Computed values

| compound | system | functional | remark | result |
|---|---|---|---|---|
| (10-10) face of β-Si3N4, initially adsorbate-free, following HCl uptake of 0.8 molecules/nm² | 1.32 nm² cell | r²SCAN+rVV10 | a rebuilt layer, which a real surface needn't reach | q_H from Bader charge analysis, averaged over added H with 1 N in the first coordination shell 0.45 e; mean H-N bond length for added H bonded to 1 N 1.017 Å |
| siloxane-bridged α-quartz SiO2(0001) with 1.4 HCl/nm² adsorbed on the bare surface | 1.44 nm² cell | r²SCAN+rVV10 | a rebuilt layer, which a real surface needn't reach | q_Cl from Bader charge analysis, averaged over added Cl with 1 Si in the first coordination shell -0.78 e; mean Cl-Si bond length for added Cl bonded to 1 Si 2.012 Å |
| Cu(111) surface carrying 13.7 adsorbed hydrogen atoms per nm², with no termination before adsorption | 0.66 nm² cell | r²SCAN+rVV10 | - | average Bader charge of added H at an fcc hollow site, bonded to 3 Cu -0.29 e; avg. H-Cu bond length (fcc hollow, added H bonded to 3 Cu) 1.699 Å |
| initially bare Ni(100), after adsorbing 12.5 S per nm² | 0.96 nm² cell | r²SCAN+rVV10 | a rebuilt layer, which a real surface needn't reach; this coverage is unstable against its neighbours, or a lower structure was missed | q_S from Bader charge analysis, averaged over added S with 4 Ni in the first coordination shell -0.49 e; mean S-Ni bond length for added S bonded to 4 Ni 2.200 Å |
| Al(110) surface carrying 4.4 adsorbed fluorine atoms per nm², with no termination before adsorption | 0.90 nm² cell | r²SCAN+rVV10 | a rebuilt layer, which a real surface needn't reach | Bader charge averaged over added fluorine atoms that each bind 2 Al and sit over 0.6 Å below one or more of those -0.96 e; average F-Al bond length for added F bonded to 2 Al (at least one of them more than 0.6 Å above the F) 1.806 Å |
| hydroxyl-terminated anatase TiO2(001) (4.7 μ1-OH nm⁻²) after HF adsorption at 3.1 nm⁻² | 1.28 nm² cell | r²SCAN+rVV10 | - | q_F from Bader charge analysis, averaged over added F with 1 Ti in the first coordination shell -0.68 e; mean F-Ti bond length for added F bonded to 1 Ti 1.810 Å |
| HF/fluorinated α-Al2O3(0001), θ(HF) = 0.7 nm⁻², bridging F before adsorption 15.3 nm⁻² | 1.37 nm² cell | r²SCAN+rVV10 | - | q_H from Bader charge analysis, averaged over added H with 1 F in the first coordination shell 0.73 e; mean H-F bond length for added H bonded to 1 F 0.924 Å |
| aminated monoclinic HfO2(001), with 3.8 bridging NH2 and 3.8 bridging OH per nm², after adsorbing 0.9 HF per nm² | 1.05 nm² cell | r²SCAN+rVV10 | a rebuilt layer, which a real surface needn't reach; the starting surface has a lower form | q_F from Bader charge analysis, averaged over added F with 2 Hf in the first coordination shell -0.79 e; mean F-Hf bond length for added F bonded to 2 Hf 2.152 Å |
| O-covered TiN(100) at a coverage of 1.4 O atoms/nm², starting from the clean surface | 0.71 nm² cell | r²SCAN+rVV10 | a rebuilt layer, which a real surface needn't reach | q_O from Bader charge analysis, averaged over added O with 1 Ti in the first coordination shell -0.95 e; mean O-Ti bond length for added O bonded to 1 Ti 1.633 Å |
| Br-covered RuAl(110) at a coverage of 1.0 Br atoms/nm², starting from the clean surface | 1.00 nm² cell | r²SCAN+rVV10 | r2SCAN+rVV10's magnetism here may be an artefact | q_Br from Bader charge analysis, averaged over added Br with 2 Ru in the first coordination shell -0.46 e; mean Br-Ru bond length for added Br bonded to 2 Ru 2.565 Å |
| hydroxylated (111) surface of bixbyite Y2O3 with 3.1 bridging OH groups per nm², following adsorption of 0.5 HF per nm² | 1.94 nm² cell | r²SCAN+rVV10 | - | q_H from Bader charge analysis, averaged over added H with 1 O in the first coordination shell 0.55 e; mean H-O bond length for added H bonded to 1 O 0.963 Å |
| Cl-exchanged Si(100)-(2×1):H (one H per dimer atom) with 1.7 H per nm² converted to Cl | 1.18 nm² cell | r²SCAN+rVV10 | - | q_Cl from Bader charge analysis, averaged over added Cl with 1 Si in the first coordination shell -0.78 e; mean Cl-Si bond length for added Cl bonded to 1 Si 2.077 Å |
| rearranged form of bare C54-TiSi2(001), after adsorbing 11.5 Cl per nm² | 1.57 nm² cell | r²SCAN+rVV10 | a rebuilt layer, which a real surface needn't reach | q_Cl from Bader charge analysis, averaged over added Cl with 2 Ti in the first coordination shell -0.65 e; mean Cl-Ti bond length for added Cl bonded to 2 Ti 2.439 Å |
| w-ZnO(10-10) (wurtzite) following HF adsorption on the clean surface to θ = 6.0 nm⁻² | 1.34 nm² cell | r²SCAN+rVV10 | a rebuilt layer, which a real surface needn't reach | q_H from Bader charge analysis, averaged over added H with 1 O in the first coordination shell 0.65 e; mean H-O bond length for added H bonded to 1 O 0.984 Å |
| initially clean NiSi(010) (Pnma setting, b the shortest axis) after adsorption of 14.2 F/nm² | 1.13 nm² cell | r²SCAN+rVV10 | a rebuilt layer, which a real surface needn't reach; the starting surface has a lower form | q_F from Bader charge analysis, averaged over added F with 1 Si in the first coordination shell -0.86 e; mean F-Si bond length for added F bonded to 1 Si 1.592 Å |
| (0001)-oriented AlN with NH2 (θ = 0.75) and NH3 (θ = 0.25) on separate top Al atoms, after F-for-NH2 substitution at an areal density of 6.0 × 10¹⁴ cm⁻² | 1.00 nm² cell | r²SCAN+rVV10 | the polar slab has an unscreened field | q_F from Bader charge analysis, averaged over added F with 1 Al in the first coordination shell -0.90 e; mean F-Al bond length for added F bonded to 1 Al 1.694 Å |
| initially bare Pd(111), after adsorbing 5.1 H per nm² | 0.79 nm² cell | r²SCAN+rVV10 | its electronic state is in doubt; r2SCAN+rVV10's magnetism here may be an artefact | average Bader charge of added H at an fcc hollow site, bonded to 3 Pd -0.11 e; avg. H-Pd bond length (fcc hollow, added H bonded to 3 Pd) 1.794 Å |
| originally adsorbate-free bixbyite In2O3(111) following oxygen-to-bromine exchange (0.6 O removed per nm², 2 Br added per O removed) | 1.78 nm² cell | r²SCAN+rVV10 | - | q_Br from Bader charge analysis, averaged over added Br with 3 In in the first coordination shell -0.56 e; mean Br-In bond length for added Br bonded to 3 In 2.847 Å |
| Pt(110) surface carrying 9.2 adsorbed chlorine atoms per nm², with no termination before adsorption | 0.87 nm² cell | r²SCAN+rVV10 | its electronic state is in doubt; r2SCAN+rVV10's magnetism here may be an artefact | q_Cl from Bader charge analysis, averaged over added Cl with 2 Pt in the first coordination shell -0.27 e; mean Cl-Pt bond length for added Cl bonded to 2 Pt 2.456 Å |
| Cl-substituted rutile SnO2(110) (initially bare, 0.8 O/nm² replaced, 2 Cl per O) | 1.29 nm² cell | r²SCAN+rVV10 | sensitive to the slab's thickness | q_Cl from Bader charge analysis, averaged over added Cl with 1 Sn in the first coordination shell -0.58 e; mean Cl-Sn bond length for added Cl bonded to 1 Sn 2.349 Å |
| reconstructed hydroxylated hexagonal La2O3(0001) with OH groups after adsorption of 5.0 HF/nm² | 1.20 nm² cell | r²SCAN+rVV10 | a rebuilt layer, which a real surface needn't reach | mean Bader charge (added H bonded to 1 La and 1 O) 0.59 e; mean H-La bond length (added H bonded to 1 La and 1 O) 2.672 Å; mean H-O bond length (added H bonded to 1 La and 1 O) 0.992 Å |
| initially bare amorphous InGaZnO4 slab with 6.0 O/nm² removed and 2 Cl added in place of each | 1.16 nm² cell | r²SCAN+rVV10 | a rebuilt layer, which a real surface needn't reach; one patch of a glass that a learned potential made | q_Cl from Bader charge analysis, averaged over added Cl with 1 Ga in the first coordination shell -0.56 e; mean Cl-Ga bond length for added Cl bonded to 1 Ga 2.123 Å |
| HCl-adsorbed hydroxylated β-Ga2O3(010) (5.8 HCl/nm² on a surface with 5.8 terminal and 5.8 bridging OH/nm²) | 1.37 nm² cell | r²SCAN+rVV10 | a rebuilt layer, which a real surface needn't reach | q_Cl from Bader charge analysis, averaged over added Cl with 1 Ga in the first coordination shell -0.66 e; mean Cl-Ga bond length for added Cl bonded to 1 Ga 2.312 Å |
| HCl-exposed hydroxylated m-ZrO2(-111) (starting surface 4.5 bridging OH/nm², HCl uptake 4.5 per nm²) | 1.33 nm² cell | r²SCAN+rVV10 | a rebuilt layer, which a real surface needn't reach | q_H from Bader charge analysis, averaged over added H with 1 O in the first coordination shell 0.63 e; mean H-O bond length for added H bonded to 1 O 0.978 Å |
| initially bare α-MoO3(010), after replacing 5.4 O per nm² by 2 F each | 1.29 nm² cell | r²SCAN+rVV10 | a rebuilt layer, which a real surface needn't reach; the slab may be too thin | q_F from Bader charge analysis, averaged over added F with 1 Mo in the first coordination shell -0.62 e; mean F-Mo bond length for added F bonded to 1 Mo 1.882 Å |
| (2×2)-O/Ru(0001) (1/4 ML O, hcp) with an additional 7.9 Cl nm⁻² adsorbed | 1.01 nm² cell | r²SCAN+rVV10 | - | q_Cl from Bader charge analysis, averaged over added Cl with 1 Ru in the first coordination shell -0.45 e; mean Cl-Ru bond length for added Cl bonded to 1 Ru 2.298 Å |
| 4H-SiC(0001), with one H on each top Si atom, after adsorbing 6.1 O per nm² | 0.98 nm² cell | r²SCAN+rVV10 | a rebuilt layer, which a real surface needn't reach; on the hexagonally stacked one of this polytype's two terraces; this coverage is unstable against its neighbours, or a lower structure was missed | Bader charge averaged over added oxygen atoms that each bind 2 Si and sit over 0.6 Å below one or more of those -1.70 e; average O-Si bond length for added O bonded to 2 Si (at least one of them more than 0.6 Å above the O) 1.614 Å |
| Mo(110) surface carrying 10.7 adsorbed nitrogen atoms per nm², with no termination before adsorption | 0.84 nm² cell | r²SCAN+rVV10 | a rebuilt layer, which a real surface needn't reach | q_N from Bader charge analysis, averaged over added N with 3 Mo in the first coordination shell -1.26 e; mean N-Mo bond length for added N bonded to 3 Mo 1.964 Å |
| initially bare Ge(100), with buckled dimers (p(2×2)), after adsorbing 4.7 H per nm² | 1.28 nm² cell | r²SCAN+rVV10 | - | q_H from Bader charge analysis, averaged over added H with 1 Ge in the first coordination shell -0.31 e; mean H-Ge bond length for added H bonded to 1 Ge 1.538 Å |
| hydroxylated MgO(111) (13.1 bridging OH/nm²) after OH → Cl exchange at 9.8 sites per nm² | 0.92 nm² cell | r²SCAN+rVV10 | a rebuilt layer, which a real surface needn't reach; this coverage is unstable against its neighbours, or a lower structure was missed | Bader charge averaged over added chlorine atoms that each bind 4 Mg and sit over 0.6 Å below one or more of those -0.90 e; average Cl-Mg bond length for added Cl bonded to 4 Mg (at least one of them more than 0.6 Å above the Cl) 2.595 Å |